CaPbSeO6 (P312)
functional: DFT-r2SCAN
computed band gap: 2.08 eV

LuScSe2 (P4/mmm)
functional: r2SCAN+rVV10
density of states within about 0.2 eV of the Fermi level: 0.527 states/eV per atom
mean Fermi velocity: 7.119 10⁵ m/s

BiCa2I (R-3m)
functional: optB88-vdW
elastic Debye temperature: 183.6 K

Zn2LuSrSi2 (P-3m1)
functional: MACE-MPA-0 (machine-learned potential)
volume: 21.1 Å³/atom

La2ZnN2 (I4/mmm)
functional: DFT-PBEsol
energy of formation: -1.04 eV/atom

In4AsP3 (Pm-3m), -1% uniaxial strain along [110]
functional: OFR2
density of states within about 0.2 eV of the Fermi level: 0.579 states/eV per atom
energy relative to the unstrained cell: 0.412 meV/atom
uniaxial stress, positive in tension: -0.867 GPa

AuLiTe2 (P3m1)
functional: SevenNet-l3i5 (machine-learned potential)
remark: without LO-TO splitting
top optical phonon: 380 cm-1

Ga2AgAsTe2 (I-4m2)
functional: DFT-PBEsol
shear modulus (Hill average): 21.26 GPa
Young's modulus (Hill average): 56.40 GPa
elastic constant C11: 86.10 GPa
elastic constant C12: 29.35 GPa
elastic constant C13: 44.47 GPa
elastic constant C33: 79.83 GPa

Zr4GeSi (I422)
functional: r2SCAN+D3(BJ)-ATM
volume: 19.5 Å³/atom

Ga2Ir2Y (I4/mmm)
functional: DFT-r2SCAN
lowest optical phonon at the zone centre (negative if imaginary): 95.28 cm⁻¹

AcNaSbH (P-6m2), +2% uniaxial strain along [0001], other dimensions held
functional: DFT-PBEsol
energy relative to the unstrained cell: 2.475 meV/atom
uniaxial stress, positive in tension: 1.704 GPa

YAl2 (P6/mmm), +1% biaxial strain in the (0001) plane
functional: TPSS
computed band gap: 0.00 eV
measured: unstrained YAl2 (Fd-3m): band gap = 0 eV (a metal, no gap)